rev-vdW-DF2 run on TaI5 adsorbed on Si-terminated TaSi2(10-12) precovered with 6.5 CH3 per nm², 1.53 nm² cell (remark: the surface itself rearranges; an adsorbed state may be short-lived) finished: d_max(Ta-I) within the adsorbate = 2.75 Å